Calculations on wurtzite AlN with 8.33% Ca and 8.33% Zr on the cation sublattice (single-domain (0001) epitaxial film, +3% biaxial strain, alloy modeled by one Al40Ca4Zr4N48 SQS) with DFT (r2SCAN) (remark: not checked against measurements) yield a piezoelectric stress constant e33 of 2.42 C m⁻², a piezoelectric stress constant e31 of -0.45 C m⁻², a piezoelectric stress constant e15 of -0.13 C m⁻² and a substrate-clamped piezoelectric coefficient (e31,f) of -1.62 C m⁻².
Calculations on wurtzite-type AlN with gadolinium substituted on 8.33% of the cation sites (single-domain (0001) epitaxial film, -2% biaxial strain, alloy modeled by one Al44Gd4N48 SQS) with DFT (r2SCAN) (remark: not checked against measurements) yield a piezoelectric stress constant e33 of 1.18 C m⁻², a piezoelectric stress constant e31 of -0.70 C m⁻², a piezoelectric stress constant e15 of -0.49 C m⁻² and a substrate-clamped piezoelectric coefficient (e31,f) of -1.07 C m⁻².
Calculations on wurtzite AlN with 16.7% Ca and 16.7% Zr on the cation sublattice (single-domain (0001) epitaxial film, +2% biaxial strain, alloy modeled by one Al32Ca8Zr8N48 SQS) with DFT (r2SCAN) (remark: not checked against measurements) yield a piezoelectric stress constant e33 of 2.14 C m⁻², a piezoelectric stress constant e31 of -0.53 C m⁻², a piezoelectric stress constant e15 of -0.17 C m⁻² and a substrate-clamped piezoelectric coefficient (e31,f) of -1.74 C m⁻².
Calculations on HfO2 in the polar orthorhombic Pca2_1 phase (stress-free, single domain, axis 1 the long one and 3 along the polarization as counted from fluorite) with DFT (LDA) (remark: not checked against measurements) yield a piezoelectric stress constant e33 of -1.47 C m⁻², a piezoelectric stress constant e31 of -1.27 C m⁻², a piezoelectric stress constant e32 of -1.36 C m⁻², a piezoelectric stress constant e15 of -0.16 C m⁻² and a piezoelectric stress constant e24 of 0.71 C m⁻².
Calculations on ferroelectric orthorhombic (Pca2_1) HfO2 with 1.56% uncompensated oxygen vacancies (per O site) (epitaxial (111) film, -2% in-plane biaxial strain, Hf32O63 supercell, single domain, 1 = long axis, 3 = direction of P with fluorite as reference) with DFT-PBEsol (remark: not checked against measurements) yield a piezoelectric stress constant e33 of -1.81 C m⁻², a piezoelectric stress constant e31 of -1.13 C m⁻², a piezoelectric stress constant e32 of -1.47 C m⁻², a piezoelectric stress constant e15 of -0.11 C m⁻² and a piezoelectric stress constant e24 of 0.74 C m⁻².
With DFT-PBEsol, we obtain for Mg,O-codoped wurtzite AlN with 8.33% of the cation sites occupied by Mg and 8.33% of the anion sites by O (zero stress, one Al44Mg4N44O4 special quasirandom structure (SQS), single-domain) (remark: not checked against measurements) a piezoelectric stress constant e33 of 1.67 C m⁻², a piezoelectric stress constant e31 of -0.66 C m⁻², a piezoelectric stress constant e15 of -0.35 C m⁻² and a substrate-clamped piezoelectric coefficient (e31,f) of -1.22 C m⁻².
Calculations on wurtzite AlN with Sc on 25% of the cation sites ((0001) film at 0% biaxial strain, one quasi-random Al36Sc12N48 cell, single domain) with DFT (r2SCAN) (remark: not checked against measurements) yield a piezoelectric stress constant e33 of 2.17 C m⁻², a piezoelectric stress constant e31 of -0.69 C m⁻², a piezoelectric stress constant e15 of -0.25 C m⁻² and a substrate-clamped piezoelectric coefficient (e31,f) of -1.79 C m⁻².
Calculations on polar orthorhombic (Pca21) ZrO2 with Ce on 12.5% of the cation sites, with the dopants clustered on neighbouring sites (stress-free, Zr28Ce4O64 cell, single domain, axis 1 the long one and 3 along the polarization as counted from fluorite) with DFT (LDA) (remark: not checked against measurements) yield a piezoelectric stress constant e33 of -1.89 C m⁻², a piezoelectric stress constant e31 of -0.73 C m⁻², a piezoelectric stress constant e32 of -1.58 C m⁻², a piezoelectric stress constant e15 of -0.05 C m⁻² and a piezoelectric stress constant e24 of 0.79 C m⁻².
Calculations on wurtzite-type Ga0.75Sc0.25N with gadolinium substituted on 2.08% of the cation sites (zero stress, one Ga35Sc12GdN48 special quasirandom structure (SQS), single-domain) with DFT-PBEsol (remark: not checked against measurements) yield a piezoelectric stress constant e33 of 1.55 C m⁻², a piezoelectric stress constant e31 of -0.51 C m⁻², a piezoelectric stress constant e15 of -0.28 C m⁻² and a substrate-clamped piezoelectric coefficient (e31,f) of -1.24 C m⁻².
With hybrid DFT (HSE06), we obtain for wurtzite Al0.75Sc0.25N with Zn on 8.33% of the cation sites and Hf on 8.33% of the cation sites (stress-free, one quasi-random Al28Sc12Hf4Zn4N48 cell, single domain) (remark: not checked against measurements) a piezoelectric stress constant e33 of 2.59 C m⁻², a piezoelectric stress constant e31 of -0.70 C m⁻², a piezoelectric stress constant e15 of -0.26 C m⁻² and a substrate-clamped piezoelectric coefficient (e31,f) of -2.38 C m⁻².
Calculations on Al-doped polar orthorhombic ZrO2 (Pca2₁) with Al on 6.25% of cation sites and charge-compensating vacancies on 1.56% of O sites (one Zr30Al2O63 quasi-random supercell as a single-domain (001) film, equibiaxial strain of +1%, Voigt axes set with 1 on the long axis and 3 on the polarization vector counted from the fluorite structure) with DFT (LDA) (remark: not checked against measurements) yield a piezoelectric stress constant e33 of -1.93 C m⁻², a piezoelectric stress constant e31 of -1.21 C m⁻², a piezoelectric stress constant e32 of -2.01 C m⁻², a piezoelectric stress constant e15 of -0.23 C m⁻² and a piezoelectric stress constant e24 of 1.08 C m⁻².
With hybrid DFT (HSE06), we obtain for wurtzite AlN with Mg on 12.5% of the cation sites and Hf on 12.5% of the cation sites, with the dopants filling whole columns along c (stress-free, Al36Mg6Hf6N48 cell, single domain) (remark: not checked against measurements) a piezoelectric stress constant e33 of 2.06 C m⁻², a piezoelectric stress constant e31 of -0.72 C m⁻², a piezoelectric stress constant e15 of -0.27 C m⁻² and a substrate-clamped piezoelectric coefficient (e31,f) of -1.57 C m⁻².
Calculations on HfO2:(Y,Nb) in the polar Pca2₁ phase, on 12.5% and 12.5% of cation sites respectively (at zero stress, single quasirandom Hf24Y4Nb4O64 supercell without domain walls, tensor axes: 1 long axis, 3 along P (P = 0 in fluorite)) with r2SCAN+rVV10 (remark: not checked against measurements) yield a piezoelectric stress constant e33 of -1.64 C m⁻², a piezoelectric stress constant e31 of -2.01 C m⁻², a piezoelectric stress constant e32 of -1.68 C m⁻², a piezoelectric stress constant e15 of -0.30 C m⁻² and a piezoelectric stress constant e24 of 0.76 C m⁻².
With DFT-PBEsol, we obtain for wurtzite AlN with 16.7% Zn and 16.7% Ge on the cation sublattice (zero stress, one Al32Zn8Ge8N48 special quasirandom structure (SQS), single-domain) (remark: not checked against measurements) a piezoelectric stress constant e33 of 1.16 C m⁻², a piezoelectric stress constant e31 of -0.54 C m⁻², a piezoelectric stress constant e15 of -0.34 C m⁻² and a substrate-clamped piezoelectric coefficient (e31,f) of -0.87 C m⁻².
Calculations on polar orthorhombic (space group No. 29) ZrO2 co-substituted with La (3.12% of cation sites) and Y (3.12% of cation sites) plus compensating O-site vacancies (1.56% of O sites) (at zero stress, single quasirandom Zr30LaYO63 supercell without domain walls, tensor axes: 1 long axis, 3 along P (P = 0 in fluorite)) with DFT (r2SCAN) (remark: not checked against measurements) yield a piezoelectric stress constant e33 of -1.51 C m⁻², a piezoelectric stress constant e31 of -1.72 C m⁻², a piezoelectric stress constant e32 of -1.97 C m⁻², a piezoelectric stress constant e15 of -0.28 C m⁻² and a piezoelectric stress constant e24 of 0.67 C m⁻².
Calculations on polar orthorhombic ZrO2 with both Si substitution (3.12% of cation sites) and uncompensated O-site vacancies (1.56% of O sites) (at zero stress, single quasirandom Zr31SiO63 supercell without domain walls, tensor axes: 1 long axis, 3 along P (P = 0 in fluorite)) with r2SCAN+rVV10 (remark: not checked against measurements) yield a piezoelectric stress constant e33 of -1.77 C m⁻², a piezoelectric stress constant e31 of -1.45 C m⁻², a piezoelectric stress constant e32 of -1.56 C m⁻², a piezoelectric stress constant e15 of -0.26 C m⁻² and a piezoelectric stress constant e24 of 1.12 C m⁻².